First-principles data

According to HSE, Li$_4$La$_2$BeSiO$_8$ (space group P$\bar{4}$2m) has a formation energy from the elements of -2.76 eV per atom.
At the r²SCAN level, Sc$_3$CO$_2$ (space group Immm) shows a calculated bandgap of 0.00 eV.
According to r2SCAN+U+rVV10, the LiNiF$_6$ (02$\bar{2}$1) surface (space group R$\bar{3}$) has a surface energy γ of 0.38 J m-2.
At the r²SCAN level, a dilute Mg solute in Ta2N (space group P-31m) shows a solution energy of Mg on the Ta site of 0.67 eV, a heat of solution of magnesium on the tantalum sublattice at the solubility limit of 0.84 eV, a Mg_Ta defect relaxation volume ΔV$_{rel}$ of -0.3 Å3 and a binding energy between a vacancy and substitutional magnesium on the tantalum site of 0.25 eV.
At the r²SCAN level, Ni$_6$GaGe (space group Fm$\bar{3}$m) shows a net magnetic moment μ of 0.16 Bohr magnetons per atom.
At the derived from HSE06, and from the study of doping limits (r2SCAN+rVV10, against HSE06's band edges) level, Mg$_{12}$AsTe$_{10}$Br (space group P$\bar{4}$2m) shows a doping-limit window width of 0.53 eV.
According to r2SCAN+rVV10, GeNb$_2$Te$_2$Se$_2$ (space group P2$_1$/c) has a formation energy from the elements of -0.68 eV per atom.
At the r²SCAN level, BaWS$_4$ (space group Pnna) shows a volume per atom of 29.5 Å³ per atom.
According to HSEsol, Sr$_4$Th$_3$Sn$_2$As$_8$ (space group R$\bar{3}$m) has a net magnetic moment μ of 0.00 Bohr magnetons per atom.
At the r²SCAN level, PrPa$_2$O$_6$ (space group P$\bar{3}$m1) shows a ΔE for O$_2$ release of 11.56 eV per molecule and a first-step weight loss due to O$_2$ release of 4.6 %.
At the r²SCAN level, RbAgHfSeS$_2$ (space group P2$_1$/m) shows a clamped-ion permittivity ε$_∞$ computed with the r2SCAN functional of 5.87.
At the GGA-PBEsol level, the Th$_2$Ta$_2$C$_3$ (101) surface (space group C2/m) shows a surface energy γ of 1.71 J m-2.